compound	space group	method	volume [Å³ per atom]
tantalum heminitride (Ta2N)	R-3m	DFT (PBEsol)	13